First-principles data

tetragonal Ba₃Cu₂Fe₂O₅Se₂ [I4/mmm, #139], neutral Fe-on-Cu antisite defect, 28-atom supercell, referenced to the pure elements
functional: BEEF-vdW
remark: not the ground state; doubtful: it includes the strain energy of another functional's geometry
defect formation energy: 0.6 eV

V3Cu2 [I4/mmm], (001) surface, 6.9 Å film
functional: BLYP
N(E) within ~0.2 eV of EF: 1.319 states/eV per atom

Sr2LuNbO6 [P21/c], (010) surface, 8.7 Å film
functional: r²SCAN
ionization potential (IP): 5.8 eV

orthorhombic Ti₂ZnAl₃ intermetallic [Cmmm, #65], (100) facet, t_film = 7.7 Å
functional: HSE12s
computed Eg: 0.0 eV

trigonal Cd₃Mg₃Se₄Te₂ [P3m1, #156], P incorporated on the Se sublattice (site 1 of 4), 1 in every 16 substituted
functional: PBEsol
remark: doubtful: the moment doesn't fit the electron count, so bands are partly filled on this k-mesh
computed widest gap in the density of states around EF: 0.670 eV
computed gap between the highest occupied and lowest unoccupied levels: 0.000 eV

V4Mo4Cr [I4/mmm], (110) surface, 12.8 Å film
functional: HSE06
computed Eg: 0.0 eV

tetragonal iridium copper oxide IrCuO₄(110) slab [I4₁md, #109], t_film = 6.6 Å
functional: r²SCAN
WF: 6.8 eV

ScZrBi [I4/mmm]
functional: r²SCAN
cell parameter a: 4.236 Å
unit cell dimension c: 16.21 Å

Yb2Ni4AsP3 [Amm2]
functional: HSE06
formation energy from the elements: -0.9 eV/atom

monoclinic indium gallium selenide In₂GaSe₃ [C2/m, #12], neutral missing Ga atom, 36-atom host supercell
functional: r2SCAN+D3(BJ)-ATM
computed widest gap in the density of states around EF: 0.734 eV
computed gap between the highest occupied and lowest unoccupied levels: 0.365 eV

MgAg2SiS4 [I-42m], (100) surface, 8.2 Å film
functional: r²SCAN
electron affinity (EA): 4.7 eV

monoclinic hafnium titanium indium carbide Hf₂TiInC [P2/m, #10], Sc incorporated on the Hf sublattice, 1 in every 12 substituted
functional: mBEEF
N(E) within ~0.4 eV of EF: 0.633 states/eV per atom

In2AlP3 [Cmc21], (110) surface, 4.0 Å film
functional: HSE06
average nearest-neighbour interatomic distance: 2.390 Å
distance between the top and bottom atomic planes of the slab: 3.299 Å
separation of the closest pair of atoms: 2.296 Å

TiMn2Sb [Fm-3m], (110) surface, 6.4 Å film
functional: vdW-DF2
remark: doubtful
total magnetic moment per atom: 0.8 μB per atom

rhombohedral CaMgY₂Au₄ intermetallic [R3̄m, #166], Cd incorporated on the Ca sublattice, 1 in every 4 substituted
functional: vdW-DF2
remark: doubtful: it includes the strain energy of another functional's geometry
ΔE_sub: 0.9 eV

monoclinic As₃Ga₄Sb [Cm, #8], Te incorporated on the Sb sublattice (site 2 of 2), 1 in every 6 substituted
functional: r²SCAN
remark: doubtful
ΔE_sub: 0.4 eV